Calculated properties

## F/Si(100) at a coverage of 13.5 atoms/nm² (starting from the clean p(2×2) buckled-dimer surface), one impact of a neutral 25 eV Xe atom, θ$_i$ = 0°, b = 0.72 Å from F at +1.0 Å and 1.81 Å from Si at −0.2 Å relative to the top, T$_{slab}$ = 0 K, at max force on the projectile
PBEsol on r2SCAN geometries results
remark: not checked against measurements; one trajectory, not a mean
potential energy (relative to the slab at rest and the projectile far away): 5.03 eV

## clean (100) surface of Si$_{0.5}$Ge$_{0.5}$ with a p(2×2) arrangement of buckled dimers, one impact of a neutral 50 eV Ar atom, incidence along the surface normal, lateral distance 0.68 Å to the Ge atom 4.4 Å below the top and 1.25 Å to the Si atom 5.8 Å below the top, slab temperature 0 K, at peak projectile force
PBEsol on r2SCAN geometries results
remark: not checked against measurements; one trajectory, not a mean
potential energy (relative to the slab at rest and the projectile far away): 31.08 eV

## rearranged form of bare β-Si3N4(0001), one impact of a neutral 25 eV He atom, incident along the normal, on a line that passes 1.78 Å from N 0.8 Å below the top and 0.46 Å from Si 1.9 Å below the top, slab at 0 K, at the moment of the greatest force on the projectile
r2SCAN results
remark: not checked against measurements; the pseudopotentials make the closest collision's repulsion too low; one trajectory, not a mean
potential energy (relative to the slab at rest and the projectile far away): 16.33 eV

## α-quartz SiO2(0001) with 9.7 geminal silanols per nm², one impact of a neutral 25 eV Ar atom, incident along the normal, on a line that passes 1.53 Å from O at the top and 1.77 Å from H 0.1 Å below the top, slab at 0 K, at the moment of the greatest force on the projectile
RPBE on r2SCAN geometries results
remark: not checked against measurements; one trajectory, not a mean
potential energy (relative to the slab at rest and the projectile far away): 10.90 eV

## fluorinated monoclinic HfO$_2$(-111) at a coverage of 18.3 F nm⁻², one impact of a neutral 25 eV He atom, at the instant of maximum force on the projectile, normal incidence onto a 0 K slab, aimed 0.1 Å from the highest Hf, flight line 0.54 Å from F (1.8 Å above the top) and 0.10 Å from Hf (at the top)
r2SCAN+rVV10 on r2SCAN geometries results
remark: not checked against measurements; one trajectory, not a mean
potential energy (relative to the slab at rest and the projectile far away): 14.36 eV

## bare W(100) slab, one impact of a neutral 25 eV He atom, normal incidence, impact parameters 1.45 Å and 1.70 Å to two topmost W atoms, T = 0 K, at maximum force on the projectile
PBEsol on r2SCAN geometries results
remark: not checked against measurements; one trajectory, not a mean
potential energy (relative to the slab at rest and the projectile far away): 18.71 eV